Task: estimate the r2SCAN+rVV10//rev-vdW-DF2 result for the reaction Ru(acac)(CO)* → Ru(CO)* + acac* on Ru(10-11) (acac: acetylacetonate) (remark: the same calculation in rev-vdW-DF2 missed its lab check; the barrier may be too low, as DFT didn't follow the whole path).
Answer: activation barrier from the adsorbed reactant 0.94 eV